a polar orthorhombic Hf0.5Zr0.5O2(111) thin film (space group Pca2_1) with platinum (111) top and bottom electrodes shorted together (6 cation planes thick, ordered alloy, fcc Pt strained to fit the film, abrupt single-domain model, polarization counted from cubic fluorite, with 1 O removed for each outermost cation at its top interface, polarized away from the top interface) was studied in r2SCAN+rVV10 (remark: not checked against measurements; an electrode reconstructed in the reference capacitor; includes any change in the interface's reconstruction), where its uncorrected energy cost of removing oxygen from the stoichiometric interface, with O2 at 0 K as reference equals 3.21 eV per O removed.
a shorted FeCAP made of (111)-oriented Pca21 ZrO2 and Ru(0001) electrodes (6 cation planes thick, hcp Ru strained to fit the film, abrupt single-domain model, polarization counted from cubic fluorite, with 1/2 O removed for each outermost cation at its top interface, polarized away from the top interface) was studied in r2SCAN+rVV10 (remark: not checked against measurements; includes any change in the interface's reconstruction), where its uncorrected energy cost of removing oxygen from the stoichiometric interface, with O2 at 0 K as reference equals 3.97 eV per O removed.